## the gas-phase reaction GaMe2(O2CH) → GaMe2 + O2CH
ωB97M(2)//PBE0-D3(BJ) results
remark: not checked against measurements
reaction enthalpy for bond cleavage at 298 K: 499.8 kJ mol⁻¹

## dissociative electron attachment to gas-phase NbCl5(NH3) yielding Cl⁻ and NbCl4(NH3)
r²SCAN-D4//ωB97X-D3(BJ) results
remark: not checked against measurements
0 K thermochemical limit for the reaction: -0.36 eV